Computed values

orthorhombic AgCu2Al (Pmmn, No. 59), (100) surface, 12.9 Å thick film | vdW-DF-C09 | near-Fermi-level density of states (DOS, window half-width ≈ 0.2 eV): 0.385 states/eV per atom
monoclinic SnBiSe3 (P2_1/m, No. 11) | r²SCAN | near-Fermi-level density of states (DOS, window half-width ≈ 0.2 eV): 0.371 states/eV per atom
monoclinic Sc2NO (C2/c, No. 15), (001) surface, 8.9 Å thick film | HSE | near-Fermi-level density of states (DOS, window half-width ≈ 0.2 eV): 0.268 states/eV per atom
orthorhombic ScNiSn (Pnma, No. 62), (100) surface, 9.9 Å thick film | GGA-PBEsol | near-Fermi-level density of states (DOS, window half-width ≈ 0.2 eV): 0.617 states/eV per atom
NiAs-type nickel monosulfide, (10-10) surface, 11.8 Å thick film | r²SCAN | near-Fermi-level density of states (DOS, window half-width ≈ 0.2 eV): 0.650 states/eV per atom
ZrNb2Mo (P4/mmm), (110) surface, 6.8 Å film | r2SCAN+SOC | near-Fermi-level density of states (DOS, window half-width ≈ 0.2 eV): 1.183 states/eV per atom
monoclinic Pt5Al (C2/m, No. 12), (110) surface, 10.9 Å thick film | HISS | near-Fermi-level density of states (DOS, window half-width ≈ 0.2 eV): 0.503 states/eV per atom
L12 NbRu3, (311) surface, 7.0 Å thick film | r²SCAN | near-Fermi-level density of states (DOS, window half-width ≈ 0.2 eV): 1.030 states/eV per atom
tetragonal MgNbPt2 (P4/mmm, No. 123) | HSE | near-Fermi-level density of states (DOS, window half-width ≈ 0.2 eV): 0.287 states/eV per atom
ZrPtGe (P63mc), (11-20) surface, 6.4 Å film | optPBE-vdW | near-Fermi-level density of states (DOS, window half-width ≈ 0.2 eV): 0.833 states/eV per atom
tetragonal BaIrRhP2 (I-4m2, No. 119) | r2SCAN+SOC | near-Fermi-level density of states (DOS, window half-width ≈ 0.2 eV): 0.511 states/eV per atom
SrMgAg5, slab model of the (100) surface, roughly 7 angstroms thick | HSE (remark: doubtful) | near-Fermi-level density of states (DOS, window half-width ≈ 0.2 eV): 0.298 states/eV per atom
tetragonal V2Pt3Zn (P4/mmm, No. 123) | BLYP | near-Fermi-level density of states (DOS, window half-width ≈ 0.2 eV): 0.623 states/eV per atom
PuRh3 (Pm-3m), (111) surface, 6.8 Å film | GGA-PBEsol | near-Fermi-level density of states (DOS, window half-width ≈ 0.2 eV): 4.138 states/eV per atom
rhombohedral Ba2Pt6GaAs (R-3m, No. 166), (11-20) surface, 10.0 Å thick film | HSE | near-Fermi-level density of states (DOS, window half-width ≈ 0.2 eV): 0.363 states/eV per atom
HfGe (Cmcm), (010) surface, 10.0 Å film | r2SCAN+D3(BJ)+SOC | near-Fermi-level density of states (DOS, window half-width ≈ 0.2 eV): 0.534 states/eV per atom
Heusler ZrNi2In, (110) surface, 8.8 Å thick film | GGA-PBEsol | near-Fermi-level density of states (DOS, window half-width ≈ 0.2 eV): 0.714 states/eV per atom
tetragonal Sc6RuCo (I4/mmm, No. 139) | AM05 | near-Fermi-level density of states (DOS, window half-width ≈ 0.2 eV): 1.375 states/eV per atom | maximum atom-resolved spin moment: 0.001 Bohr magnetons
tetragonal Ba2MnO4 (I4/mmm, No. 139), (100) surface, 9.8 Å thick film | r2SCAN+rVV10 (remark: not the ground state) | near-Fermi-level density of states (DOS, window half-width ≈ 0.2 eV): 0.179 states/eV per atom | spin polarization around the Fermi energy: 6.71 % | maximum atom-resolved spin moment: 2.787 Bohr magnetons
hexagonal TaCo3 (P6_3/mmc, No. 194), (0001) surface, 8.2 Å thick film | HSE03 | near-Fermi-level density of states (DOS, window half-width ≈ 0.2 eV): 0.230 states/eV per atom | spin polarization around the Fermi energy: -17.03 % | maximum atom-resolved spin moment: 1.586 Bohr magnetons
orthorhombic Sc2Cu2Sn (Cmmm, No. 65), (110) surface, 11.8 Å thick film | HSE | near-Fermi-level density of states (DOS, window half-width ≈ 0.2 eV): 0.551 states/eV per atom
orthorhombic Sr3ZnIn (Cmcm, No. 63), (010) surface, 10.8 Å thick film | HSE | near-Fermi-level density of states (DOS, window half-width ≈ 0.2 eV): 0.640 states/eV per atom
rhombohedral GaAl4N2As3 (R3m, No. 160) | GGA-PBEsol | near-Fermi-level density of states (DOS, window half-width ≈ 0.2 eV): 0.077 states/eV per atom
trigonal Zr4Sb2AsP (P-3m1, No. 164), (11-20) surface, 5.7 Å thick film | vdW-DF-C09 | near-Fermi-level density of states (DOS, window half-width ≈ 0.2 eV): 0.404 states/eV per atom